{"compound": "In (indium)", "space_group": "P4_132", "method": "r2SCAN", "reflectance (450 nm) [%]": 90, "reflectance (550 nm) [%]": 89, "reflectance (633 nm) [%]": 89, "reflectance (650 nm) [%]": 89}
{"compound": "Na2ZnGaF8 (sodium zinc gallium fluoride)", "space_group": "Cmmm", "method": "r2SCAN", "volume [Å³ per atom]": 12.5}